Calculated properties

rhombohedral Ag3 Mg1 Sn1 (No. 166) by r2SCAN+rVV10 -> rigidity modulus 17 GPa, Young's modulus of elasticity 48 GPa
In27BiP26 (F-43m) by r2SCAN+rVV10 -> K_0 69 GPa
(01-12)-oriented trigonal Ni1 Te2 V1 surface (No. 164) by r2SCAN -> surface energy per unit area 0.49 J/m2
Ni7Si3 (C2/m) by r2SCAN -> elongation of the equilibrium crystal shape 1.04, flatness of the crystal's equilibrium form 1.04, fractional area of the dominant set of symmetry-equivalent faces on the Wulff polyhedron 36 %, Wulff-averaged surface energy 1.984 J/m2, formation energy of a 5 nm nanoparticle -0.291 eV atom⁻¹, sphericity Ψ of the equilibrium particle shape 0.93